Computed values

## cubic STe3Zn4 [P-43m, #215]
PET-MAD-S 1.6 (machine-learned potential) results
energy of mixing from ZnTe and ZnS in the F-43m structure: 43.35 meV/atom